Computed values

[dielectric-dependent r2SCAN hybrid on r2SCAN geometries] Si (Fd-3m), Cd replacing Si at a full screw dislocation, Burgers vector 1/2⟨110⟩, line along ⟨110⟩, core structure: glide set, reconstructed with a double period, one defect per 15.4 Å of line (remark: the same calculation in r2SCAN missed its lab check): binding energy to the dislocation (positive if they attract, Fermi level at mid-gap, charge 0 at the core and -1 in the bulk) = 1.29 eV
[LAK on r2SCAN geometries] amorphous indium-gallium oxide (2:1 In:Ga), H atom (neighbours Ga at 1.72 Å (which has 4 O), In at 2.01 Å (4 O); nearest O at 2.48 and 2.56 Å) at an O vacancy with one H 4.4 Å away (charge +1; as H on metal; the missing O was bonded to 1 In and 2 Ga; the metals nearest to the vacant site are Ga at 2.1 Å, Ga at 2.5 Å, In at 2.7 Å, In at 3.1 Å and Ga at 3.2 Å) (remark: such values missed their lab check, which had only other elements; a learned potential made the glass): quadrupole coupling C_Q of ²H = 0.060 MHz, field-gradient asymmetry η = 0.17
[ωB97M-V/SMD//B3LYP-D4] the aqueous cleavage of the In-O bond of In(OH)2(H2O)-OIn(OH)2(H2O) (a cluster model of In2O3) by HF, 3 further explicit waters, etchant at 1 mol/L, a path on which the metal first binds the new group (remark: this method missed its lab check; the change with temperature is unreliable; the metal has fewer neighbors than in many solids, so may react far more easily than its film; the metal may hold too few waters; ωB97M-V's barriers on metals are below measured ones; forms with a further bridge, which can be much lower, were left out): Gibbs energy barrier at 80 °C (largest rise from the reactants or any minimum reached first) = 39.6 kJ/mol, log10 of the Eyring rate per bond in s⁻¹ (80 °C, 1 mol/L of etchant) = 7.0
[PBEsol on HSE06 geometries] low quartz (SiO2), C_Si–Na_i, charge 0, spin 1/2, about C1 symmetry, nucleus: C with 3 O at 1.32 to 1.38 Å, part of the defect and with the most spin: isotropic ¹³C hyperfine coupling a = 417 MHz, axial ¹³C hyperfine coupling b (A∥ = a + 2b) = 65.5 MHz, net spin on the atom (in its Voronoi cell) = 0.630 electrons
[r2SCAN molecular dynamics] chlorinated monoclinic HfO2(-111) (2.3 terminal Cl nm⁻², 6.9 bridging Cl nm⁻²), one impact of a neutral 15 eV Ar atom, incident along the normal, aimed at a point 0.1 Å from the highest atom, which is Cl, on a line that passes 0.07 Å from Cl 2.1 Å above the top and 0.70 Å from Hf 0.2 Å below the top, slab at 0 K (remark: the total energy wasn't well conserved; one trajectory, not a mean): kinetic energy of the atoms that stay (at the run's end, after 296 fs) = 5.49 eV, gain in potential energy (at the run's end, after 296 fs) = 6.41 eV, energy carried off by the damping that stands for the surrounding solid (at the run's end, after 296 fs) = 2.70 eV
[r2SCAN on r2SCAN+rVV10 geometries] bare Cu(100), intact adsorbed MoO2Cl2, coverage 0.99 per nm² (remark: at best metastable, as a reacted form is lower): work function with the adsorbate = 5.12 eV
[r2SCAN on HSE06 geometries] anatase TiO2 (I4_1/amd), N_O–Y_Ti, charge +1, spin 1/2, about Cs symmetry, nucleus: Y with 5 O at 2.12 to 2.26 Å and 1 N at 2.42 Å, part of the defect, 2.42 Å from the atom with the most spin (remark: the isotropic part lacks core polarization): isotropic ⁸⁹Y hyperfine coupling a = 5.69 MHz, axial ⁸⁹Y hyperfine coupling b (A∥ = a + 2b) = -0.61 MHz
[r2SCAN with semicore states] amorphous In-Zn oxide (In:Zn = 1:2), Zn atom (bonded to 4 O at 1.95 to 2.03 Å) (the higher in coupling of 2 such), defect-free, quenched sample 3 (remark: such values missed their lab check; a learned potential made the glass): quadrupole coupling C_Q of ⁶⁷Zn = 18.0 MHz
[LAK + Landauer transport] Ag segregated to the Σ11 (113)[1-10] symmetric tilt GB in face-centred cubic Rh, occupying Rh lattice sites, 2.78 solutes per nm² (remark: the same calculation in r2SCAN missed its lab check on pure metals' clean boundaries; may not be converged): specific resistance added to the clean boundary's = 0.126 fΩ m², specific resistance = 0.312 fΩ m², mean electron reflection probability = 42.6 %, Landauer conductance per area = 1.367 ×10¹⁵ S/m²
[binary-encounter-Bethe (BEB) theory on G0W0 levels//ωB97X-D3(BJ)] gaseous MoSF3, name: trifluorosulfidomolybdenum (remark: not checked against measurements): peak total electron-impact ionization cross section = 11.3 Å², electron energy at the peak of the ionization cross section = 92 eV
[harmonic transition-state theory on rev-vdW-DF2] reaction Ir(MeCp)(cod)* + O* → Ir(cyclo[CCH2CH2CHCHCH2CH2CH])(MeCp)* + OH* on Ir(111) precovered with 7.4 O per nm², 1.61 nm² cell, cod: 1,5-cyclooctadiene (remark: this method missed its lab check on clean surfaces' barriers; includes a transfer of charge that depends on the cell, and is probably overstated; may be too fast, as any rise to the separated fragments isn't counted): log10 of the forward rate constant in s⁻¹ (200 °C, per site at unit coverages) = 1.3, log10 of the forward rate constant in s⁻¹ (300 °C, per site at unit coverages) = 3.4, log10 of the forward rate constant in s⁻¹ (400 °C, per site at unit coverages) = 5.0
[PBEsol ΔSCF on HSE06 geometries] Al2O3/GaN(0001) interface, Ga atom (bonded to 3 N at 1.85 to 1.87 Å; 2.4 Å from the defect's centre; 1.8 Å into the GaN from the interface at the N face (000-1) of GaN) at an N vacancy (charge +3; 0.9 Å into the GaN from the interface at the N face (000-1) of GaN) in a stack (remark: atoms' shifts narrowly missed their lab check; one small model of the interface; the glass has partly ordered; a final state kept from drawing electrons into an empty level): core-level Ga 2p binding-energy shift (relative to the same atom without the defect) = 1.83 eV, initial-state part of the Ga 2p shift (relative to the same atom without the defect) = 2.02 eV, final-state (screening) part of the Ga 2p shift (relative to the same atom without the defect) = -0.19 eV
[r2SCAN meta-GGA] amorphous indium-zinc oxide (1:1 In:Zn), In atom (bonded to 5 O; 2.57 Å from the defect) at interstitial H (charge +1; as a hydroxyl; nearest metals In at 2.6 Å, In at 2.7 Å, In at 2.8 Å, Zn at 3.0 Å and In at 3.1 Å) (remark: such values missed their lab check, which had only other elements; a learned potential made the glass): quadrupole coupling C_Q of ¹¹⁵In = 304 MHz, field-gradient asymmetry η = 0.57
[r2SCAN on HSE06 geometries] 4H-SiC (P6_3mc), Mg_Si–O_i, 4H polytype, charge -1, spin 1/2, on the quasi-cubic site of Si, about Cs symmetry, nucleus: C with 4 Si at 1.86 to 1.90 Å, 2.83 Å from the atom with the most spin, mean of 2 alike: net spin on the atom (in its Voronoi cell) = 0.038 electrons
[binary-encounter-Bethe (BEB) theory on G0W0 levels//ωB97X-D3(BJ)] gaseous PtI3, name: platinum triiodide (remark: not checked against measurements): total electron-impact ionization cross section at 70 eV = 22.9 Å², total electron-impact ionization cross section at 100 eV = 21.3 Å², total electron-impact ionization cross section at 200 eV = 15.9 Å², total electron-impact ionization cross section at 500 eV = 8.93 Å², total electron-impact ionization cross section at 1000 eV = 5.31 Å²
[PBE0-D3(BJ)/SMD//B3LYP-D4 with no outer waters] the aqueous conversion of [Co(C6H6NO6)(H2O)2]⁻ (distorted octahedral, quartet, ligand bound by 1 amine N and 3 carboxyl O) to [Co(C6H6NO6)(H2O)3]⁻ (capped octahedral, quartet, ligand bound by 1 amine N and 3 carboxyl O), balanced by liquid water; ligand, in any protonation state: nitrilotriacetate (remark: not checked against measurements): standard Gibbs energy change at 25 °C = 17.9 kJ/mol
[PBE0-D3(BJ)/SMD//B3LYP-D4] NH4⁺-assisted W–O cleavage by aqueous HF2⁻ in the WO2(OH)-OWO2OH model of WO3, 1 M pre-complexed etchant, +3 explicit H2O, new metal-ligand bond forms first (remark: this method missed its lab check; in ωB97M-V/SMD it lies below a neighboring minimum, so is no barrier from that side; includes the metal's uptake of water; the metal may hold too few waters; forms with a further bridge, which can be much lower, were left out): Gibbs energy of the first transition state relative to the separated reactants (W-F forms and H transfer, 25 °C) = -22.0 kJ/mol
[LAK on r2SCAN geometries] amorphous gallium-zinc oxide (1:2 Ga:Zn), Zn atom (bonded to 4 O; 3.20 Å from the defect) at an O vacancy holding one H (charge +1; as H on metal; the missing O was bonded to 2 Ga and 1 Zn; nearest metals Ga at 2.1 Å, Zn at 2.3 Å, Ga at 2.4 Å, Ga at 3.0 Å and Zn at 3.2 Å) (remark: such values missed their lab check; a learned potential made the glass; includes a lasting rearrangement of the glass): quadrupole coupling C_Q of ⁶⁷Zn = -11.5 MHz
[ωB97M-V without VV10//ωB97X-D3(BJ)] gaseous YCl2(OtBu), name: (tert-butoxo)dichloroyttrium: dipole moment = 3.46 D
[DD-r2SCAN + one-dimensional multiphonon theory with HSE06 coupling] zinc-blende GaAs, O_As–V_As, net magnetization 0 μB (q = +2), 1 μB (q = +1), metastable geometry for q = +2 (remark: one charge is never the lowest (negative U); one vibration describes it poorly; such values missed their lab check badly, and real capture can be far faster): direct multiphonon capture cross-section at 300 K (hole capture at charge +1) = 1.2e-15 cm²
[r2SCAN+rVV10//rev-vdW-DF2] SiH3 adsorbed on Mo(110) precovered with 1.7 acac per nm², 1.75 nm² cell, acac: acetylacetonate (remark: the same calculation in rev-vdW-DF2 missed its lab check on clean surfaces; an adsorbed state may be short-lived; the search may have missed a lower arrangement of the layer; the clean surface's cell may differ in width): change in adsorption energy from the clean surface (positive if weaker) = -0.01 eV
[ωB97M-V//r2SCAN+rVV10] NiF2(110) facet, reaction Ni(PMe3)* + 2 F* → Ni vacancy + NiF2(PMe3)(g) at a top Ni atom (originally bonded to 5 F), 1.20 nm^2 surface supercell (remark: not checked against measurements; a structure isn't fully relaxed; another spin state is close in energy): desorption energy of the etch product = 6.45 eV
[PBEsol on r2SCAN geometries] WC (P-6m2), vacancy-mediated Sb diffusion, C-site substitutional–vacancy pair, vacancy also on the C site (remark: the same calculation in r2SCAN missed its lab check): activation energy of diffusion at a fixed vacancy concentration = 3.76 eV
[G0W0@ωB97X-D3(BJ)//ωB97X-D3(BJ)] gaseous MoCl4(OMe), name: tetrachloro(methoxo)molybdenum (remark: not checked against measurements): binding energy of occupied level 7 (counted from the highest, with levels of like energy grouped) = 11.9 eV, binding energy of occupied level 8 (counted from the highest, with levels of like energy grouped) = 12.6 eV, binding energy of occupied level 9 (counted from the highest, with levels of like energy grouped) = 12.8 eV, binding energy of occupied level 10 (counted from the highest, with levels of like energy grouped) = 12.9 eV, binding energy of occupied level 11 (counted from the highest, with levels of like energy grouped) = 13.4 eV, binding energy of occupied level 12 (counted from the highest, with levels of like energy grouped) = 14.0 eV